Simulation summary

According to HSE06-D3(BJ)//r2SCAN+rVV10, the etch step (*Ge)SiI3 → *GeI + SiI2(g) (SiI2 leaving) on H-terminated Ge(111) (one H per surface Ge atom) (1.25 nm² supercell) (remark: its k-points omit Γ, so the gap may be too wide) has a theoretical gap of the thin slab with its surface states (before the step) of 1.82 eV, a highest occupied level of the slab (before the step, relative to vacuum) of -5.10 eV, a lowest unoccupied level of the slab (before the step, relative to vacuum) of -3.28 eV, a theoretical gap of the thin slab with its surface states (after the step, with any gaseous product gone) of 1.82 eV, a highest occupied level of the slab (after the step, with any gaseous product gone, relative to vacuum) of -5.13 eV and a lowest unoccupied level of the slab (after the step, with any gaseous product gone, relative to vacuum) of -3.31 eV.